First-principles data

TaCrP (P-62m, #189)
functional: PET-OMat-S (machine-learned potential)
G_VRH: 128.3 GPa
VRH Young's modulus: 327.2 GPa
single-crystal elastic constant C11: 425.3 GPa
single-crystal elastic constant C12: 134.2 GPa
single-crystal elastic constant C13: 183.6 GPa
single-crystal elastic constant C33: 337.3 GPa

Pd8BiP3 (Cm)
functional: PET-MAD-S 1.6 (machine-learned potential)
G_VRH: 19.45 GPa
VRH Young's modulus: 55.07 GPa
frequency of the highest optical mode at Γ in the computed cell: 360.1 1/cm
ν (Hill average): 0.416
vL (polycrystal): 3.684 km s⁻¹
isotropic aggregate VS: 1.400 km s⁻¹

La4AgZn2Al (R-3m, #166)
functional: PET-MAD-S 1.6 (machine-learned potential)
G_VRH: 13.90 GPa
VRH Young's modulus: 38.03 GPa
single-crystal elastic constant C11: 71.60 GPa
single-crystal elastic constant C12: 38.95 GPa
single-crystal elastic constant C13: 32.69 GPa
single-crystal elastic constant C33: 79.80 GPa

CaLaAgSe3 (P2_1/m, #11)
functional: GGA-PBEsol
G_VRH: 20.09 GPa
VRH Young's modulus: 52.94 GPa
ν (Hill average): 0.318
vL (polycrystal): 3.669 km s⁻¹
isotropic aggregate VS: 1.897 km s⁻¹

Sc4CSe3 (I4/mmm)
functional: PET-OMat-S (machine-learned potential)
G_VRH: 50.47 GPa
VRH Young's modulus: 126.0 GPa
single-crystal elastic constant C11: 202.7 GPa
single-crystal elastic constant C12: 31.98 GPa
single-crystal elastic constant C13: 37.39 GPa
single-crystal elastic constant C33: 139.1 GPa

Cu8Au (Immm)
functional: EAM (force field)
G_VRH: 26.75 GPa
VRH Young's modulus: 74.40 GPa
frequency of the highest optical mode at Γ in the computed cell: 232.4 1/cm
ν (Hill average): 0.391
vL (polycrystal): 3.781 km s⁻¹
isotropic aggregate VS: 1.602 km s⁻¹

Nb2W5 (R-3m, #166)
functional: SevenNet-0 (machine-learned potential)
G_VRH: 46.74 GPa
VRH Young's modulus: 132.8 GPa
single-crystal elastic constant C11: 353.0 GPa
single-crystal elastic constant C12: 258.4 GPa
single-crystal elastic constant C13: 231.6 GPa
single-crystal elastic constant C33: 354.2 GPa

ZrTa3Al2C2 (P3m1, #156)
functional: MACE-MPA-0 (machine-learned potential)
G_VRH: 104.5 GPa
VRH Young's modulus: 262.2 GPa
single-crystal elastic constant C11: 323.1 GPa
single-crystal elastic constant C12: 120.1 GPa
single-crystal elastic constant C13: 108.3 GPa
single-crystal elastic constant C33: 288.3 GPa

InAu3Sb (Pmmn, #59)
functional: PET-MAD-S 1.6 (machine-learned potential)
G_VRH: 18.28 GPa
VRH Young's modulus: 51.23 GPa
frequency of the highest optical mode at Γ in the computed cell: 162.0 1/cm
ν (Hill average): 0.401
vL (polycrystal): 2.937 km s⁻¹
isotropic aggregate VS: 1.194 km s⁻¹

Ge2Sb3O10 (C2/m)
functional: SevenNet-l3i5 (machine-learned potential)
G_VRH: 53.44 GPa
VRH Young's modulus: 138.6 GPa
frequency of the highest optical mode at Γ in the computed cell: 652.7 1/cm
ν (Hill average): 0.296
vL (polycrystal): 5.564 km s⁻¹
isotropic aggregate VS: 2.993 km s⁻¹

indium disilicate (In2Si2O7) (C2/m, #12)
functional: r²SCAN
G_VRH: 69.46 GPa
VRH Young's modulus: 183.6 GPa
ν (Hill average): 0.322
vL (polycrystal): 7.274 km s⁻¹
isotropic aggregate VS: 3.731 km s⁻¹
Debye temperature (elastic): 542.9 K

Cs2MgCdAs2 (P-4m2, #115)
functional: r²SCAN
G_VRH: 15.63 GPa
VRH Young's modulus: 37.83 GPa
single-crystal elastic constant C11: 57.84 GPa
single-crystal elastic constant C12: 9.07 GPa
single-crystal elastic constant C13: 12.71 GPa
single-crystal elastic constant C33: 24.63 GPa

Ag2In2Te3Se (C2, #5)
functional: PET-MAD-S 1.6+D3(BJ) (machine-learned potential)
G_VRH: 11.77 GPa
VRH Young's modulus: 32.41 GPa
frequency of the highest optical mode at Γ in the computed cell: 193.4 1/cm
energy relative to the composition-weighted average of AgInTe2 and AgInSe2 in their I-42d forms: 4.696 meV per atom
ν (Hill average): 0.376
vL (polycrystal): 3.165 km s⁻¹

Ir7Rh2 (P-31m, #162)
functional: PET-MAD-S 1.6 (machine-learned potential)
G_VRH: 181.1 GPa
VRH Young's modulus: 446.1 GPa
single-crystal elastic constant C11: 536.2 GPa
single-crystal elastic constant C12: 158.8 GPa
single-crystal elastic constant C13: 137.0 GPa
single-crystal elastic constant C33: 557.8 GPa

Ti2Si5C7 (R3m)
functional: PET-OMat-S (machine-learned potential)
G_VRH: 99.06 GPa
VRH Young's modulus: 252.3 GPa
single-crystal elastic constant C11: 376.9 GPa
single-crystal elastic constant C12: 103.0 GPa
single-crystal elastic constant C13: 77.29 GPa
single-crystal elastic constant C33: 402.0 GPa

Na3Li2SbO5 (Cm, #8)
functional: MACE-MPA-0 (machine-learned potential)
G_VRH: 38.51 GPa
VRH Young's modulus: 96.00 GPa
frequency of the highest optical mode at Γ in the computed cell: 616.1 1/cm
energy relative to the composition-weighted average of Li5SbO5 and Na5SbO5 in their C2/m forms: 31.75 meV per atom
ν (Hill average): 0.246
vL (polycrystal): 5.784 km s⁻¹

Rh2Ni3 (R-3m, #166)
functional: SevenNet-l3i5 (machine-learned potential)
G_VRH: 77.72 GPa
VRH Young's modulus: 208.6 GPa
single-crystal elastic constant C11: 350.3 GPa
single-crystal elastic constant C12: 170.2 GPa
single-crystal elastic constant C13: 137.6 GPa
single-crystal elastic constant C33: 383.6 GPa

InBiTe2 (R3m)
functional: GGA-PBEsol
G_VRH: 15.40 GPa
VRH Young's modulus: 39.70 GPa
single-crystal elastic constant C11: 45.40 GPa
single-crystal elastic constant C12: 19.49 GPa
single-crystal elastic constant C13: 24.00 GPa
single-crystal elastic constant C33: 60.07 GPa

Pd6Ag7Hg (C2, #5)
functional: PET-MAD-S 1.6 (machine-learned potential)
G_VRH: 38.16 GPa
VRH Young's modulus: 103.0 GPa
frequency of the highest optical mode at Γ in the computed cell: 185.2 1/cm
ν (Hill average): 0.350
vL (polycrystal): 3.799 km s⁻¹
isotropic aggregate VS: 1.824 km s⁻¹

Ca2SiSe4 (Cmmm, #65)
functional: GGA-PBEsol
G_VRH: 26.08 GPa
VRH Young's modulus: 65.07 GPa
ν (Hill average): 0.247
vL (polycrystal): 4.529 km s⁻¹
isotropic aggregate VS: 2.624 km s⁻¹
Debye temperature (elastic): 290.6 K

CdHg3Se4 (I-42m, #121)
functional: GGA-PBEsol
G_VRH: 14.54 GPa
VRH Young's modulus: 39.89 GPa
single-crystal elastic constant C11: 61.97 GPa
single-crystal elastic constant C12: 46.47 GPa
single-crystal elastic constant C13: 46.51 GPa
single-crystal elastic constant C33: 62.04 GPa

La2Y2SnGeO (Cmcm, #63)
functional: SevenNet-0 (machine-learned potential)
G_VRH: 17.56 GPa
VRH Young's modulus: 48.45 GPa
frequency of the highest optical mode at Γ in the computed cell: 289.6 1/cm
energy relative to the composition-weighted average of La2Y2Sn2O and La2Y2Ge2O in their I4/mmm forms: -1.708 meV per atom
ν (Hill average): 0.380
vL (polycrystal): 3.870 km s⁻¹

Li4Sr4AsP3 (Pm)
functional: PET-OMAD-S (machine-learned potential)
G_VRH: 28.88 GPa
VRH Young's modulus: 70.39 GPa
frequency of the highest optical mode at Γ in the computed cell: 371.1 1/cm
energy relative to the composition-weighted average of LiSrAs and LiSrP in their Pnma forms: 1.498 meV per atom
ν (Hill average): 0.219
vL (polycrystal): 4.760 km s⁻¹

In5NAs3Sb (R3m, #160)
functional: PET-OMAD-S (machine-learned potential)
G_VRH: 18.35 GPa
VRH Young's modulus: 49.56 GPa
single-crystal elastic constant C11: 77.96 GPa
single-crystal elastic constant C12: 43.96 GPa
single-crystal elastic constant C13: 36.46 GPa
single-crystal elastic constant C33: 109.9 GPa